DFT results

the Ca2ScCu9(100) surface in C2/m (12.2 Å slab) was studied in r2SCAN, where its mean distance to the nearest neighbour equals 2.538 Å, its distance between the film's outermost nuclei equals 11.47 Å and its shortest distance between two atoms equals 2.344 Å.